DFT results

| crystal | symmetry | system | method | computed lowest direct band-gap energy E_dir [eV] | lab value |
|---|---|---|---|---|---|
| AsGa | No. 136 | - | HSE06 | 1.317 | AsGa (zincblende, F-43m): band gap = 1.4 eV |
| BeHgS3Zn | No. 44 | -1.5% biaxial strain in the (100) plane | ωB97X | 7.188 | - |